Computed values

When the aqueous cleavage of the Si-N bond of SiF3-NHSiH3 (a cluster model of silicon nitride) by water (helped by NH4⁺) (associative pathway, 3 additional explicit waters, etchant concentration 1 mol/L) is calculated with ωB97M-V/SMD//B3LYP-D4 (remark: this method missed its lab check; in ωB97M-V/SMD it lies below a neighboring minimum, so is no barrier from that side), the Gibbs free energy of the second transition state (H transfer) relative to the separated reactants at 25 °C is 26.2 kJ mol⁻¹ and the free energy of the H-transfer transition state TS3 relative to the isolated reactants at 25 °C is 23.7 kJ mol⁻¹.
When H₂SO₄-assisted hydrolysis of the Si–N bond in the silicon nitride cluster model Si(NH₂)₃-NHSiH₃ in aqueous solution (3 additional explicit water molecules, 1 M preassociated etchant, associative pathway) is calculated with ωB97M-V/C-PCM//B3LYP-D4 (remark: this method missed its lab check; in ωB97M-V/SMD it lies below a neighboring minimum, so is no barrier from that side), the Gibbs free energy of the second transition state (H transfer) relative to the separated reactants at 25 °C is -70.2 kJ mol⁻¹ and the free energy of the fifth transition state (hydrogen transfer) with respect to the isolated reactants at 25 °C is -107.0 kJ mol⁻¹.
When the aqueous cleavage of the Ge-O bond of Ge(OH)3-OH by HCl (3 further explicit waters, etchant at 1 mol/L, its parts already together, associative path) is calculated with ωB97M-V/SMD//B3LYP-D4 (remark: this method missed its lab check; in ωB97M-V/SMD it lies below a neighboring minimum, so is no barrier from that side), the Gibbs free energy of the second transition state (H transfer) relative to the separated reactants at 25 °C is 13.6 kJ mol⁻¹.
We ran PBE0-D3(BJ)/SMD//B3LYP-D4 on the aqueous cleavage of the Si-N bond of SiF3-N(SiH3)2 (a cluster model of silicon nitride) by water (helped by NH4⁺) (3 further explicit waters, etchant at 1 mol/L, associative path) (remark: this method missed its lab check; in ωB97M-V/SMD it lies below a neighboring minimum, so is no barrier from that side) and found that its Gibbs free energy of the second transition state (H transfer) relative to the separated reactants at 25 °C is 14.9 kJ mol⁻¹.